DFT (PBEsol) gives substitutional Ge on the Si site (GeSi) (next to 2 Si, 4 Ti and 3 Zr) in ordered Zr0.5Ti0.5Si (Pmn2_1) (1 in every 16 substituted) a lattice constant a of 3.705 Å, a lattice constant b of 6.706 Å, a lattice constant c of 5.144 Å, a mean distance from the doped site to its 9 nearest neighbours of 2.662 Å and a change in volume per atom of 0.414 %.
DFT (PBE) predicts that Ga2Ni5FeN2 (I4/mmm) has a lattice constant a of 5.375 Å and a lattice constant c of 7.538 Å.
rev-vdW-DF2 predicts that N substituting for O (site 6 of 6) in WMoO6 (P21/m) (4.17% N) has a lattice constant a of 3.874 Å, a lattice constant b of 3.739 Å, a lattice constant c of 14.14 Å, a mean distance from the doped site to its 2 nearest neighbours of 1.962 Å and a change in volume per atom of 0.416 %.
r2SCAN meta-GGA gives N substituting for O (site 2 of 4) in Sr3Hf2TaO9 (P4/mmm) (1 in 18) a lattice constant a of 4.080 Å, a lattice constant c of 12.30 Å, a mean distance from the doped site to its 2 nearest neighbours of 1.993 Å and a change in volume per atom of 0.247 %.
DFT (PBEsol) predicts that a two-dimensional structure of ZrHf2Se6 has a lattice constant a of 6.443 Å, a mean distance to the nearest neighbour of 2.659 Å, a height between the outermost atoms of 3.148 Å and a mean distance from Se to its 3 nearest neighbours of 2.663 Å.
rev-vdW-DF2 gives substitutional N on the Se site (NSe) (site 1 of 3) in MoTaSe3Te (P3m1) (1 in every 12 substituted) a lattice constant a of 3.394 Å, a lattice constant c of 13.42 Å, a mean distance from the doped site to its 3 nearest neighbours of 1.995 Å and a change in volume per atom of -1.071 %.
DFT (PBE) predicts that Mg2GeSiN4 (Pc) has a lattice constant a of 5.125 Å, a lattice constant b of 6.583 Å, a lattice constant c of 5.421 Å, a density of 3.729 g/cm³, a mean distance to the nearest neighbour of 1.870 Å and a β of the conventional cell of 90.03 °.
DFT (PBEsol) gives a slab cut parallel to the (110) plane of NbO (approximately 8 Å thick) a lattice constant a of 4.191 Å, a lattice constant b of 5.927 Å, a mean distance to the nearest neighbour of 2.051 Å and a height between the outermost atoms of 6.002 Å.